Simulation summary

Nb2Ta4C3 [No. 8] | r²SCAN | V/N: 13.9 Å^3/atom